crystal  symmetry  functional  result  experiment
MnCoF$_4$  C2/m  r²SCAN+U  volume 12.2 Å³ per atom  -
cesium hexafluoroarsenate (CsAsF$_6$)  R-3  r2SCAN  calculated least direct gap 6.80 eV  -
FeLiSe$_2$  I-42d  r²SCAN linear response, mean field  mean-field Néel temperature by linear response 1307 K  -
rocksalt cadmium telluride  -  HSE06  formation energy -0.38 eV per atom  CdTe (zincblende, F-43m): formation enthalpy -22.1 kcal/mol
MnNiTeO$_6$  P-42$_1$m  r²SCAN+U  largest atomic moment 2.85 μB; magnetisation 0.62 T; size of the spin polarisation at Fermi level 100 %; lead of parallel spins over the best other order 5 meV per magnetic atom  -
ZnIrF6  R-3  r2SCAN  net magnetic moment 0.12 μB per atom  -
Bi$_2$LaLi  P4/nmm  PBE  formation energy -0.76 eV per atom  -
VNiPt  Imm2  r2SCAN  shear modulus 104.3 GPa; Young's modulus 275 GPa  -